Crystal & System & Method & Remark & Result \\
\hline
normal-density SiO2 continuous random network generated by bond switching & reaction Si-O + NH3 → Si-NH2 + H-O of one molecule with one Si-O bond, via the lowest-energy TS located among the bonds studied & PBE0-D3(BJ) on r²SCAN+rVV10 geometries & barely checked against measurements; the glass is a bond-switching model; probably about 0.2 eV too low, to judge by coupled cluster on molecules & activation barrier (from the molecule's lowest state beside the bond) 1.05 eV \\
otherwise H-terminated Si(110) & reaction GeH3SiH3(g) → GeH3* + SiH3* (dissociative adsorption) at two bonded surface atoms (bare Si and bare Si), slab area 1.25 nm² per cell & HSE06-D3(BJ)//r²SCAN+rVV10 with a CCSD(T) cluster correction & r2SCAN+rVV10 missed its lab check on barriers; a lower path may exist & activation barrier (from the adsorbed state) 0.92 eV; transition-state energy (relative to the separated reactants) 0.37 eV; reverse barrier 3.06 eV; overall barrier (largest rise from any state to a later one) 0.92 eV \\